1. PdO₂ (palladium(IV) oxide) (No. 186), under biaxial strain of +1.5% in the (0001) plane: PET-OMat-S+D3(BJ) (machine-learned potential) total energy per atom referenced to zero strain 5.372 meV/atom, mean in-plane stress (negative in compression) 4.918 GPa
2. BeZnS₂ (No. 115), -1.5% axial strain in the [001] direction: r2SCAN total energy per atom referenced to zero strain 1.108 meV/atom, uniaxial stress σ (positive in tension) -1.357 GPa
3. NaH₂N (No. 113), under biaxial strain of -1% in the (001) plane: LDA total energy per atom referenced to zero strain 0.465 meV/atom, mean in-plane stress (negative in compression) -0.701 GPa
4. CrAs₂ (chromium diarsenide) (No. 12), +4.5% axial strain in the [001] direction: HSE06 total energy per atom referenced to zero strain 23.39 meV/atom, uniaxial stress σ (positive in tension) 11.24 GPa
5. Sn₂HfSiO₆ (No. 146), under biaxial strain of -3% in the (0001) plane: r²SCAN+rVV10 total energy per atom referenced to zero strain 23.66 meV/atom, mean in-plane stress (negative in compression) -8.630 GPa
6. Rh6CuNiAl4 (I4/mmm), -2.25% biaxial strain in the (100) plane: PET-OMat-S (machine-learned potential) total energy per atom referenced to zero strain 16.88 meV/atom, mean in-plane stress (negative in compression) -9.487 GPa
7. 8H-zinc monosulfide, under biaxial strain of -0.8% in the (112̄0) plane: vdW-DF-C09 total energy per atom referenced to zero strain 0.929 meV/atom, mean in-plane stress (negative in compression) -0.914 GPa
8. stannite-type CZGeSe, +1.8% shear, axes [001] and [100]: PBEsol total energy per atom referenced to zero strain 0.870 meV/atom, shearing stress (τ) 0.723 GPa
9. GaBNAs (P-6m2), -1% biaxial strain in the (0001) plane: LDA total energy per atom referenced to zero strain 5.352 meV/atom, mean in-plane stress (negative in compression) -5.678 GPa
10. MgAg2SnTe4 (I-4), -2.4% uniaxial strain along [100]: r2SCAN total energy per atom referenced to zero strain 1.320 meV/atom, uniaxial stress σ (positive in tension) -0.508 GPa
11. rhombohedral barium metatitanate, under biaxial strain of +2.4% in the (0001) plane: r2SCAN total energy per atom referenced to zero strain 13.93 meV/atom, mean in-plane stress (negative in compression) 6.704 GPa
12. rhombohedral bismuth iron oxide (No. 161), under biaxial strain of +1% in the (101̄0) plane: PET-OMat-S (machine-learned potential) total energy per atom referenced to zero strain 1.200 meV/atom, mean in-plane stress (negative in compression) 1.483 GPa
13. GaAl₂N₂P (No. 8), +2.4% (100) biaxial strain, out-of-plane dimension fixed: MS0 total energy per atom referenced to zero strain 15.55 meV/atom, mean in-plane stress (negative in compression) 7.598 GPa
14. CaMnSi₂O₆ (No. 148), uniaxial [112̄0] strain of -3%, laterally clamped: SevenNet-l3i5 (machine-learned potential) total energy per atom referenced to zero strain 6.395 meV/atom, uniaxial stress σ (positive in tension) -5.224 GPa
15. wurtzite-kesterite CZSiS, +1% axial strain in the [100] direction: PBEsol total energy per atom referenced to zero strain 0.819 meV/atom, uniaxial stress σ (positive in tension) 1.488 GPa
16. TeAsCl (No. 186), +1.2% axial strain in the [11̄00] direction: rVV10 total energy per atom referenced to zero strain 0.694 meV/atom, uniaxial stress σ (positive in tension) 0.670 GPa